{"compound": "CsRb4Cl5", "space_group": "Immm", "method": "DFT-r2SCAN", "static dielectric constant": 5.1}